* atomic F adsorbed on Ir(111), with a quarter layer of O in fcc hollows (2×2), coverage 0.98 per nm²: rev-vdW-DF2 shortest adsorbate–surface F–Ir distance 1.95 Å